## BeHg2Te3 in P3m1
rev-vdW-DF2 results
formation energy: -0.1 eV/atom

## NbVAl in Imma
LDA results
remark: doubtful: it includes the strain energy of another functional's geometry
formation energy: -0.2 eV/atom

## ordered Mg0.5Hg0.5Te0.5Se0.5 in Cm
r²SCAN results
formation energy: -0.7 eV/atom

## SrCuSn in P63/mmc
PET-OMAD-S (machine-learned potential) results
formation energy: -0.4 eV/atom

## Y4SnN2S in P-6m2
vdW-DF2 results
formation energy: -1.6 eV/atom

## GeInSbSe in P3m1
r2SCAN+D3(BJ) results
formation energy: -0.3 eV/atom

## H2P2ZrO6 in P-3m1
LDA results
formation energy: -2.4 eV/atom

## CaAgI5Br in P1
GGA-PBEsol results
formation energy: -0.9 eV/atom

## Ba2P in I4/mmm
HSE results
formation energy: -0.8 eV/atom

## SnSiP2 in I-42d
PET-MAD-S 1.6 (machine-learned potential) results
formation energy: 0.1 eV/atom

## In2Si2O7 in C2/m
TM results
remark: doubtful: it includes the strain energy of another functional's geometry
formation energy: -2.4 eV/atom

## Ga5AgS8 in F-43m
optB86b-vdW results
remark: doubtful: it includes the strain energy of another functional's geometry
formation energy: -0.7 eV/atom

## CaCd2ZnS4 in R3m
LDA results
formation energy: -1.0 eV/atom

## CsAuICl in Cm
SevenNet-0 (machine-learned potential) results
remark: doubtful: it relaxed to a cell whose proportions differ from the given one's by over 8%
formation energy: -1.1 eV/atom

## ordered MgS0.25Te0.75 in P3m1
r²SCAN results
formation energy: -1.2 eV/atom

## RuNiMgGa in F-43m
r²SCAN results
formation energy: -0.3 eV/atom